{"formula": "Co", "sg": "P63/mmc", "case": "decohesion at a (0001) layer of copper atoms substituting for cobalt, 4.78 Cu per nm² or 1 per 4 primitive cells of the plane, neutral cell, cut between atomic planes 1.98 Å apart", "xc": "DFT (PBEsol)", "rigid decohesion energy at an opening of 0.25 Å [J m-2]": 0.421, "rigid decohesion energy at an opening of 0.45 Å [J m-2]": 1.058, "rigid decohesion energy at an opening of 0.53 Å [J m-2]": 1.335, "rigid decohesion energy at an opening of 0.65 Å [J m-2]": 1.748, "rigid decohesion energy at an opening of 0.9 Å [J m-2]": 2.540, "rigid decohesion energy at an opening of 1.4 Å [J m-2]": 3.681}